Formula, Space group, Case, Functional, Density of states within about 0.4 eV of the Fermi energy [states/eV per atom]
orthorhombic CaAg4P2, "Cmmm, orthorhombic", "neutral P vacancy, 35-atom simulation cell", HSE06, 0.175